Computed values

| formula | space group | functional | remark | magnetic moment [μB/atom] |
|---|---|---|---|---|
| Mn₃FePt₂ intermetallic | No. 65 | r²SCAN | - | 0.00 |
| thorium iron silicide (ThFeSi) | No. 109 | r²SCAN | - | 0.00 |
| scandium gallium oxide (ScGa₃O₆) | No. 33 | r²SCAN | - | 0.00 |
| bismuth ruthenium oxide (Bi₂RuO₅) | No. 62 | r2SCAN+rVV10 | - | 0.00 |
| CrB-type HfAl | - | r²SCAN | - | 0.00 |
| V(AsO₄)F | No. 8 | r2SCAN+U+rVV10 | the magnetic order is undecided | 0.14 |
| B2N2Se | P21 | r²SCAN | - | 0.00 |
| K5Hf3Ti4Te14 | P-3m1 | r²SCAN | the magnetic order is undecided | 0.14 |
| Ge₃WN₆ | No. 11 | r²SCAN | - | 0.00 |
| fluorite-type PtSn2 | Fm-3m | r²SCAN | - | 0.00 |
| NaLiMgTe2 | P3m1 | r2SCAN+rVV10 | - | 0.00 |
| Fe2O(SO4)2·6H2O | P-1 | r2SCAN+U | - | 0.00 |